DFT results

r2SCAN+rVV10 run on monoclinic C12H14O7 [P21] finished: electron DOS mass m_de = 19 m0, conduction band effective density of states N_c at 300 K = 2.1e+21 per cm³, spacing of the two lowest CBs = 0.00 eV, hole effective mass = 20 m0, hole DOS mass m_dh = 16 m0, valence band effective density of states N_v at 300 K = 1.6e+21 per cm³
r2SCAN run on tetragonal Ti2RhGa2 [P4/mbm] finished: ⟨ε_2^inter⟩ (800–2500 nm) = 32
r2SCAN run on Mg2Ir5GeB2 [P4/mbm] finished: modulus of rigidity = 114 GPa, Young's modulus E = 296 GPa, Poisson's ratio σ = 0.30, density = 14.2 g/cm³, modulus of hydrostatic compression = 245 GPa, universal elastic anisotropy index = 0.19
r2SCAN run on rhombohedral K6AgF12 [R-3] finished: volume = 18.9 Å³/atom